At the r2SCAN ΔSCF on r2SCAN+rVV10 geometries level, a surface Ti atom (bonded to 5 O, and to Cl of the adsorbate; 1.6 Å below the adsorbate-free surface's top heavy atom; one of 2 alike) beside intact adsorbed TiCl4 on hydroxylated anatase TiO2(001), with 4.7 terminal OH per nm² (coverage 0.78 per nm²) (remark: its lab check passed, but had no case like this; the real surface's full reconstruction is left out; its calibration, in a metal, may not carry over; a bond of the surface opens; less sure for a transition metal in a compound) shows a core-level Ti 2p3/2 binding energy (from the vacuum level of the adsorbate-free surface, calibrated to one measured line) of 463.36 eV.

At the RPBE ΔSCF on r2SCAN+rVV10 geometries level, a surface Ti atom (bonded to 9 Ti, and to O of the adsorbate; level with the adsorbate-free surface's top heavy atom; one of 6 alike) beside reacted RuO4 (split into ORu (on Ti) and 3 × O (on Ti)) on bare Ti(0001) (coverage 0.84 per nm²) (remark: its lab check passed, but had no case like this; other products may be lower) shows a core-level Ti 2p3/2 binding energy (from the Fermi level, calibrated to one measured line) of 453.88 eV and a core-level Ti 2p3/2 binding-energy shift (relative to the substrate's own line) of 0.15 eV.

According to r2SCAN ΔSCF on r2SCAN+rVV10 geometries, a surface Ti atom (bonded to 5 N, and to Si of the adsorbate; level with the adsorbate-free surface's top heavy atom) beside the adsorbed product of the step SiH3(NiPr2) → SiH3* + NiPr2* on bare TiN(100) (coverage 0.86 per nm²) (remark: its lab check passed, but had no case like this; its calibration, in a metal, may not carry over; the product may have lower forms) has a core-level Ti 2p3/2 binding energy (from the Fermi level, calibrated to one measured line) of 454.90 eV.

According to PBEsol ΔSCF on r2SCAN+rVV10 geometries, a Ti atom (in Cl2Ti; bonded to 2 Cl, and to 4 O of the surface) of the adsorbed product of the step TiCl3* → TiCl2* + Cl* (earlier: TiCl4 dissociates at its bond to Cl) on wurtzite (B4) ZnO with a bare (10-10) surface (θ = 0.75 nm⁻²) (remark: its lab check passed, but had no case like this; its calibration, in a metal, may not carry over; the product may have lower forms; less sure, as electrons probably drifted into a level that the hole pulls down; less sure for a transition metal in a compound) has a core-level Ti 2p3/2 binding energy (from the vacuum level of the adsorbate-free surface, calibrated to one measured line) of 462.24 eV.

At the PBEsol ΔSCF on r2SCAN+rVV10 geometries level, a surface Ti atom (bonded to 8 Si, and to F of the adsorbate; level with the adsorbate-free surface's top heavy atom) beside intact adsorbed CH3F on bare TiSi₂ (001) substrate (C54 phase) (θ = 0.64 nm⁻²) (remark: its lab check passed, but had no case like this; the thin slab distorts; the surface is metastable, as it has a lower form; its calibration, in a metal, may not carry over) shows a core-level Ti 2p3/2 binding energy (from the Fermi level, calibrated to one measured line) of 453.95 eV.